| Formula | Symmetry | Case | Functional | Result |
|---|---|---|---|---|
| W | Im-3m | germanium replacing tungsten at the pure screw (1/2)⟨111⟩ dislocation, Burgers vector b = 1/2⟨111⟩, ξ = ⟨111⟩, linear defect density of 1 per 8.2 Å | GGA-PBEsol | Ge nearest-neighbour distance in bulk 2.75 Å; Löwdin charge of Ge in the bulk -0.42 e |
| Ni | Fm-3m | Ge_Ni at the 1/2⟨110⟩ edge dislocation, b = 1/2⟨110⟩, line direction ⟨112⟩, slip plane (111), defect spacing of 8.7 Å along the line | RPBE | Ge nearest-neighbour distance in bulk 2.53 Å; Löwdin charge of Ge in the bulk -0.77 e; local magnetic moment of Ge in the bulk host (Hirshfeld partitioning) 0.04 μ_B |